r2SCAN run on tetragonal Co2Be (space group No. 140), (111) surface finished: γ_surf = 2.7 J m-2
r2SCAN run on cubic rubidium auride (space group No. 221), (211) surface (remark: perhaps lowered by a distortion) finished: γ_surf = 0.2 J m-2
r2SCAN run on cubic Ba2PbWO6 (space group No. 225), (111) surface (remark: perhaps lowered by a distortion) finished: γ_surf = 0.8 J m-2
r2SCAN+rVV10 run on tetragonal Ag2CuAsS4 (space group No. 121), (112) surface (remark: may be polar) finished: γ_surf = 0.5 J m-2
r2SCAN run on trigonal TiNb2O6 (space group No. 150), (11-21) surface finished: γ_surf = 1.1 J m-2
r2SCAN+rVV10 run on triclinic HgZn2In4Se9 (space group No. 1), (100) surface finished: γ_surf = 0.6 J m-2
r2SCAN run on B1 beryllia, (210) surface (remark: perhaps lowered by a distortion) finished: γ_surf = 0.5 J m-2
r2SCAN run on cubic Co3Rh (space group No. 225), (311) surface finished: γ_surf = 2.5 J m-2
r2SCAN run on rhombohedral Al3VO7 (space group No. 160), (02-21) surface (remark: may be polar) finished: γ_surf = 1.5 J m-2
r2SCAN run on orthorhombic Li4Be3O5 (space group No. 44), (100) surface finished: γ_surf = 1.2 J m-2
r2SCAN run on Th10Hf5TiO32 (space group P2), (010) surface finished: γ_surf = 1.3 J m-2
r2SCAN run on cubic TlCuF6 (space group No. 225), (311) surface finished: γ_surf = 0.6 J m-2